First-principles data

With LDA, we obtain for the (101) facet of NbSiSb (P4/nmm, no. 129) (13.3-Å-thick slab) a WF of 4.93 eV.
With mBEEF, we obtain for ZnAlNO (Pca2_1, no. 29) a 50th-percentile optical transition energy of 9.742 eV.
Calculations on fluorite-type PtIn2 with TM yield a DOS near EF (about ±0.4 eV) of 0.417 states/eV per atom.
With LDA, we obtain for a free-standing 2D crystal of zirconium(IV) telluride (ZrTe2) (R-3m, no. 166) (1-layer) (remark: doubtful: it includes the strain energy of another functional's geometry) an E_f of -0.79 eV/atom.
Calculations on Sr2Rh2Ga3 (C2/m, no. 12) with HSE06 yield a DOS near EF (about ±0.4 eV) of 0.339 states/eV per atom.
With PBEsol, we obtain for a neutral Mg vacancy in MgSc2In (Fm-3m) (32-atom cell, from the pure elements) a formation energy of 0.98 eV.
With HSE06, we obtain for the Te_Y^{0} defect in YTe2 (P4/nmm, no. 129) (calculated in a cell of 24 atoms) (remark: doubtful: the cell's symmetry or starting geometry may have kept it from a lower structure) a DOS near EF (about ±0.4 eV) of 0.288 states/eV per atom.
With PBEsol, we obtain for the O_N defect (site 1 of 3) in InAl5N3P3 (P3m1, no. 156) (sublattice concentration 1/12) a cell parameter a of 3.643 Å, a c-axis length of 16.52 Å and a ΔV_atom/V_atom of 1.338 %.